First-principles data

one HCl molecule on free-standing graphene with a 16-atom hole (four rings, fused as in pyrene) whose 10 rim atoms are replaced by O, at the equilibrium physisorption geometry by r2SCAN+rVV10 -> center-of-mass distance from the midplane of the sheet 0.08 Å, lateral dist. from CoM to defect center 0.54 Å, acute angle between the line from the molecule's Cl to its H and the sheet's normal 89 degrees, molecular Bader charge -0.01 e, shortest H(molecule)–O(sheet) distance 2.24 Å, Cl-H bond distance in the molecule 1.282 Å